r2SCANh gives ZnMnF₆ [R3̄, #148] a r2SCANh band gap of 4.24 eV and an Eg,dir − Eg (r2SCANh) of 0.00 eV. r2SCANh predicts that Gd₃CuO₆ [P1̄, #2] has a r2SCANh band gap of 1.77 eV and an Eg,dir − Eg (r2SCANh) of 0.34 eV. r2SCANh predicts that Ba8Ca8Mo7TeF56 [P1] has a r2SCANh band gap of 2.25 eV. r2SCANh gives GdTa₃O₉ [P2₁/m, #11] a r2SCANh band gap of 4.68 eV and an Eg,dir − Eg (r2SCANh) of 0.16 eV.